With r2SCAN, we obtain for Ni6Pd2Sn3Sb (Pmm2) a B0 of 140 GPa.

With MACE-MPA-0 (machine-learned potential), we obtain for Mg7Sn (I4/mmm, no. 139) a B0 of 39 GPa.

With MACE-MPA-0+D3(BJ) (machine-learned potential), we obtain for InGa3TeSe3 (Cm, no. 8) a B0 of 32 GPa.

With HSE06+D3, we obtain for AlSiS3 (P-31m, no. 162) a B0 of 35 GPa.

With PBEsol, we obtain for BeCd2HgTe4 (I-42m) a B0 of 46 GPa.

With PET-OMat-S (machine-learned potential), we obtain for Pd2NiGe4 (R-3m, no. 166) a B0 of 104 GPa.

With PBEsol, we obtain for CoPt (P4/nmm, no. 129) a B0 of 257 GPa.

With SevenNet-l3i5 (machine-learned potential), we obtain for AcHO2 (P21, no. 4) (remark: doubtful) a B0 of 67 GPa.